At the DFT-PBEsol level, In3Sc5 (Cmmm) shows a density of 5.339 g/cm³, a mean distance to the nearest neighbour of 2.998 Å, a lattice constant a of 6.978 Å, a lattice constant b of 10.13 Å, a lattice constant c of 5.007 Å and a shortest distance from In to another atom of 2.952 Å.
At the DFT-PBEsol level, Ga2AuPdZr2 (P3m1) (P3m1 ordering, 25% unlike pairs) shows a density of 10.04 g/cm³, a mean distance to the nearest neighbour of 2.678 Å, a lattice constant a of 4.449 Å and a lattice constant c of 24.14 Å.
At the DFT (r2SCAN) level, Pb2GaLa6 (Amm2) shows a density of 7.402 g/cm³, a mean distance to the nearest neighbour of 3.269 Å, a lattice constant a of 4.923 Å, a lattice constant b of 14.42 Å, a lattice constant c of 8.327 Å and a mean distance from the Ga site to its 8 nearest neighbours of 3.165 Å.
At the DFT (r2SCAN) level, CrScO4 (I41/amd) (Fddd symmetry before relaxation) shows a density of 3.798 g/cm³, a mean distance to the nearest neighbour of 1.775 Å, a lattice constant a of 6.797 Å, a lattice constant c of 6.093 Å and a shortest distance from Cr to another atom of 1.702 Å.
According to DFT (r2SCAN), CoTa2W (R-3m) has a density of 15.77 g/cm³, a mean distance to the nearest neighbour of 2.669 Å, a lattice constant a of 2.893 Å, a lattice constant c of 26.35 Å and a mean distance from the Ta site to its 12 nearest neighbours of 2.827 Å.
At the DFT (r2SCAN) level, LaRuRhPt3 (Imma) shows a density of 14.18 g/cm³, a mean distance to the nearest neighbour of 2.725 Å, a lattice constant a of 8.713 Å, a lattice constant b of 9.472 Å, a lattice constant c of 5.269 Å and a mean distance from the Ru site to its 8 nearest neighbours of 2.656 Å.
At the DFT (r2SCAN) level, Sn2Zn2SrCa (P-3m1) shows a density of 5.160 g/cm³, a mean distance to the nearest neighbour of 2.898 Å, a lattice constant a of 4.581 Å, a lattice constant c of 8.782 Å and a mean distance from the Ca site to its 12 nearest neighbours of 3.343 Å.
According to hybrid DFT (HSE06), Ga4B3Sb7 (R3) has a density of 5.853 g/cm³, a mean distance to the nearest neighbour of 2.388 Å, a lattice constant a of 10.72 Å, a lattice constant c of 9.942 Å and a mean distance from the Sb site to its first shell of neighbours of 2.348 Å.
At the DFT (r2SCAN) level, Ni4PdCoPt2Si4 (Amm2) shows a density of 10.23 g/cm³ and a mean distance to the nearest neighbour of 2.291 Å.
According to DFT (r2SCAN), Zr2TiMo9 (Immm) has a density of 9.178 g/cm³, a mean distance to the nearest neighbour of 2.716 Å, a lattice constant a of 4.517 Å, a lattice constant b of 9.107 Å, a lattice constant c of 9.623 Å and a mean distance from the Zr site to its 14 nearest neighbours of 2.976 Å.
At the DFT (r2SCAN) level, Zn4NiLu (F-43m) shows a density of 9.079 g/cm³, a mean distance to the nearest neighbour of 2.653 Å, a lattice constant a of 7.129 Å and a mean distance from the Ni site to its 16 nearest neighbours of 2.987 Å.
At the DFT (r2SCAN) level, Cd2Zr (I41/amd) shows a density of 8.197 g/cm³, a mean distance to the nearest neighbour of 3.089 Å, a lattice constant a of 4.372 Å, a lattice constant c of 26.80 Å and a mean distance from the Cd site to its 12 nearest neighbours of 3.115 Å.
At the DFT (r2SCAN) level, ordered In0.8Ga0.2Sb (I-4) shows a density of 5.583 g/cm³, a mean distance to the nearest neighbour of 2.750 Å, a lattice constant a of 10.23 Å, a lattice constant c of 6.472 Å and a mean distance from the Sb site to its 4 nearest neighbours of 2.803 Å.
At the DFT (r2SCAN) level, AlNi2Ba2 (Immm) shows a density of 5.260 g/cm³, a mean distance to the nearest neighbour of 2.760 Å, a lattice constant a of 4.233 Å, a lattice constant b of 6.316 Å and a mean distance from the Ba site to its 15 nearest neighbours of 3.664 Å.
At the DFT (r2SCAN) level, Ga7In2 (P-31m) shows a density of 6.529 g/cm³, a mean distance to the nearest neighbour of 2.759 Å, a lattice constant a of 5.816 Å, a lattice constant c of 6.233 Å and a mean distance from the Ga site to its 12 nearest neighbours of 3.090 Å.
At the DFT-PBEsol level, AlZn2PN4 (I-4) shows a density of 4.908 g/cm³, a mean distance to the nearest neighbour of 1.780 Å, a lattice constant a of 4.429 Å, a lattice constant c of 8.443 Å and a mean distance from the Al site to its 4 nearest neighbours of 1.875 Å.
At the hybrid DFT (HSE06) level, SnPbMg2Te4 (P2/m) shows a density of 6.165 g/cm³, a mean distance to the nearest neighbour of 3.043 Å, a lattice constant a of 7.579 Å, a lattice constant b of 4.379 Å, a lattice constant c of 7.613 Å and a β of the conventional cell of 109.4 °.
According to r2SCAN+D3(BJ), mercurous iodide (P63mc) (at 0.5 GPa) has a density of 7.322 g/cm³, a mean distance to the nearest neighbour of 2.927 Å and a shortest distance from Hg to another atom of 2.927 Å. In the lab, HgI (tetragonal, I4/mmm) at ambient pressure shows a density of 7.7 g/cm³ (298 K).
According to DFT (r2SCAN), Ga3AlBSb5 (R3m) has a density of 5.294 g/cm³, a mean distance to the nearest neighbour of 2.544 Å, a lattice constant a of 4.224 Å, a lattice constant c of 52.10 Å and a mean distance from the Sb site to its first shell of neighbours of 2.589 Å.
At the DFT (r2SCAN) level, In4CuCo2Ti4 (P2/m) shows a density of 7.351 g/cm³, a mean distance to the nearest neighbour of 2.554 Å, a lattice constant a of 7.113 Å, a lattice constant b of 3.075 Å, a lattice constant c of 8.614 Å and a β of the conventional cell of 94.08 °.
According to DFT (r2SCAN), B5PBi2Sb2 (Imm2) has a density of 7.038 g/cm³, a mean distance to the nearest neighbour of 2.223 Å, a lattice constant a of 3.667 Å, a lattice constant b of 3.671 Å, a lattice constant c of 26.17 Å and a mean distance from the Bi site to its 4 nearest neighbours of 2.329 Å.
According to DFT (r2SCAN), TiMoCSi (R3m) has a density of 5.850 g/cm³, a mean distance to the nearest neighbour of 2.245 Å, a lattice constant a of 3.074 Å, a lattice constant c of 19.14 Å and a mean distance from the Mo site to its 3 nearest neighbours of 2.121 Å.
According to DFT (r2SCAN), SnHg4Se2Te3 (R-3m) has a density of 8.957 g/cm³, a mean distance to the nearest neighbour of 2.981 Å, a lattice constant a of 4.243 Å, a lattice constant c of 52.16 Å and a mean distance from the Hg site to its 6 nearest neighbours of 3.022 Å.
According to DFT-PBEsol, RuPu (Pm-3m) (+2.4% uniaxial strain parallel to [110]) (remark: doubtful) has a density of 15.63 g/cm³, a mean distance to the nearest neighbour of 2.858 Å, a shortest distance from Pu to its first shell of neighbours of 2.858 Å, a longest distance from Pu to its first shell of neighbours of 2.898 Å and a mean transverse strain of -1.166 %. When unstrained RuPu (CsCl type, Pm-3m) is measured, the density is 14.87 g/cm³ (from X-ray cell).